First-principles data

* B3 BeSe: r2SCANh theoretical band gap 3.6 eV; vs measured: band gap 4.2 eV